## tetragonal perovskite Bi2ZnVO6
r2SCAN+U shifted to the HSE06 gap results
ordinary index n_o at 589 nm (E ⊥ c): 2.44
n_c(589 nm): 2.35

## rhombohedral Li2Ba2PuO6 (R-3m, no. 166)
r2SCAN shifted to the HSE06 gap results
ordinary index n_o at 589 nm (E ⊥ c): 2.01
n_c(589 nm): 2.05

## Cd2PdPuO6 (C2/m)
r2SCAN shifted to the HSE06 gap results
refractive index along a* (λ = 589 nm): 2.52
n_c(589 nm): 3.16
n_b(589 nm): 3.58

## tetragonal LaGd(PO4)2 (I-4m2, no. 119)
r2SCAN shifted to the HSE06 gap results
ordinary index n_o at 589 nm (E ⊥ c): 1.68
n_c(589 nm): 1.75

## trigonal TlSrMnCl6 (P-3, no. 147)
r2SCAN+U+rVV10 shifted to the HSE06 gap results
ordinary index n_o at 589 nm (E ⊥ c): 1.88
n_c(589 nm): 1.61

## rhombohedral K2TlAsCl6 (R3, no. 146)
r2SCAN shifted to the HSE06 gap + spin-orbit coupling results
ordinary index n_o at 589 nm (E ⊥ c): 2.15
n_c(589 nm): 2.12

## monoclinic Ba3ZnW2O9 (C2, no. 5)
r2SCAN+U shifted to the HSE06 gap results
n_b(589 nm): 1.67
principal index of refraction at λ = 589 nm with vibration direction 39° from c: 1.73
refractive index at 589 nm for light polarized at 38° to a: 2.43

## orthorhombic KCeCuTe3 (Cmcm, no. 63)
r2SCAN+rVV10 shifted to the HSE06 gap results
real part of the refractive index for E ∥ a at 589 nm: 3.77
n_b(589 nm): 3.01
n_c(589 nm): 3.49

## PrTm3S6 (P21/m)
r2SCAN shifted to the HSE06 gap results
refractive index at 589 nm for light polarized at 10° to a: 2.64
n_b(589 nm): 2.67
principal index of refraction at λ = 589 nm with vibration direction 29° from c: 2.68

## tetragonal Mg2IrH5 (I4mm, no. 107)
r2SCAN shifted to the HSE06 gap results
ordinary index n_o at 589 nm (E ⊥ c): 2.42
n_c(589 nm): 2.75

## monoclinic K2LaYTe4 (P2/m, no. 10)
r2SCAN shifted to the HSE06 gap + spin-orbit coupling results
n(589 nm, E ⊥ ab): 2.58
n_b(589 nm): 2.89
real part of the refractive index for E ∥ a at 589 nm: 2.90

## monoclinic Ba4La2RuSbO12 (C2/m, no. 12)
r2SCAN shifted to the HSE06 gap results
principal index of refraction at λ = 589 nm with vibration direction 7° from c: 2.13
n_b(589 nm): 2.13
refractive index at 589 nm nearly parallel to a*: 2.16

## orthorhombic Na2CuAlAs2 (Ibam, no. 72)
r2SCAN shifted to the HSE06 gap results
real part of the refractive index for E ∥ a at 589 nm: 3.56
n_b(589 nm): 3.36
n_c(589 nm): 3.72

## monoclinic BaTcO4I (C2/m, no. 12)
r2SCAN+rVV10 shifted to the HSE06 gap results
principal index of refraction at λ = 589 nm with vibration direction 18° from c: 2.09
refractive index at 589 nm for light polarized at 28° to a: 2.42
n_b(589 nm): 2.73

## monoclinic C2H9Cl2NNiO4 (P2_1, no. 4)
r2SCAN+U+rVV10 shifted to the HSE06 gap results
n_b(589 nm): 1.66
refractive index at 589 nm for light polarized at 40° to a: 1.68
principal index of refraction at λ = 589 nm with vibration direction 40° from c: 1.70

## FrCuGaF6 (Imma)
r2SCAN shifted to the HSE06 gap results
real part of the refractive index for E ∥ a at 589 nm: 1.53
n_b(589 nm): 1.48
n_c(589 nm): 1.49

## ZnSnSi4O10 (P4/ncc)
r2SCAN shifted to the HSE06 gap results
ordinary index n_o at 589 nm (E ⊥ c): 1.80
n_c(589 nm): 1.75

## monoclinic C12H16Br2 (P2_1/c, no. 14)
r2SCAN+rVV10 shifted to the HSE06 gap results
n_b(589 nm): 1.75
refractive index at 589 nm for light polarized at 39° to a: 1.86
principal index of refraction at λ = 589 nm with vibration direction 43° from c: 2.06

## AgRhF5 (C2/c)
r2SCAN shifted to the HSE06 gap results
refractive index at 589 nm nearly parallel to a*: 1.25
n_b(589 nm): 1.75
principal index of refraction at λ = 589 nm with vibration direction 9° from c: 2.08

## tetragonal SrCu2F8 (I-4, no. 82)
r2SCAN shifted to the HSE06 gap results
ordinary index n_o at 589 nm (E ⊥ c): 1.79
n_c(589 nm): 1.55

## tetragonal KNaIn2Cl8 (I-4, no. 82)
r2SCAN+rVV10 shifted to the HSE06 gap results
ordinary index n_o at 589 nm (E ⊥ c): 1.75
n_c(589 nm): 1.73

## BaTe4O9 (C2/c)
r2SCAN shifted to the HSE06 gap results
n_b(589 nm): 2.02
real part of the refractive index for E ∥ a at 589 nm: 2.04
n(589 nm, E ⊥ ab): 2.18

## rhombohedral Li3Cr3TiO8 (R-3m, no. 166)
r2SCAN+U shifted to the HSE06 gap results
ordinary index n_o at 589 nm (E ⊥ c): 2.17
n_c(589 nm): 1.95

## trigonal CaMnTeO6 (P312, no. 149)
r2SCAN+U shifted to the HSE06 gap results
ordinary index n_o at 589 nm (E ⊥ c): 2.12
n_c(589 nm): 1.95